Compound	Symmetry	Case	Theory	Remark	Surface energy [J/m2]
Li4SrBi2	R-3m	(11-20) surface, 4.8 Å film	HSE12+SOC	doubtful: it includes the strain energy of another functional's geometry	0.52
VGa3	I4/mmm	(100) surface, 7.4 Å film	GGA-PBEsol	-	1.66
Pt5Al	P4/mmm	(110) surface, 7.9 Å film	mBEEF	doubtful: it includes the strain energy of another functional's geometry	1.89
NbWGe4	C2/m	(100) surface, 12.5 Å film	r²SCAN	-	1.43
LaNi2Si2	P4/nmm	(100) surface, 6.1 Å film	PET-MAD-S 1.6 (machine-learned potential)	-	1.44
In2Al3P2As3	C2	(100) surface, 4.5 Å film	r²SCAN	-	1.22
(1 1 0) CrMo4Nb surface	P4/mmm, no. 123	8.8 Å thick film	HSE	doubtful: it includes the strain energy of another functional's geometry	3.08
In4AlPAs4	I-4m2	(100) surface, 6.3 Å film	r²SCAN	-	0.69
Ca2Mg4Zn	R-3m	(0001) surface, 14.8 Å film	HSEsol	doubtful: it includes the strain energy of another functional's geometry	0.68
(10-10) CdPb3S2Se2 surface	R-3m, no. 166	6.0 Å thick film	GGA-PBEsol	-	0.45
(1 0 0) CuRuCaSi2 surface	I-4m2, no. 119	11.9 Å thick film	r2SCAN+SOC	-	1.54
(1 0 1) Ga4V2Zr surface	I4/mmm, no. 139	4.0 Å thick film	HSE12s	doubtful: it includes the strain energy of another functional's geometry	1.62
(11-20) Cu4AgPt2 surface	R3m, no. 160	4.0 Å thick film	BEEF-vdW	doubtful: it includes the strain energy of another functional's geometry	1.49
ScSnTe	P4/nmm	(101) surface, 11.1 Å film	GGA-PBEsol	-	0.78
(0 0 1) AlSr2O4 surface	I4/mmm, no. 139	18.7 Å thick film	r²SCAN	-	0.67
(1 1 0) Ni7Pd3 surface	C2/m, no. 12	10.4 Å thick film	HSE	doubtful: it includes the strain energy of another functional's geometry	1.51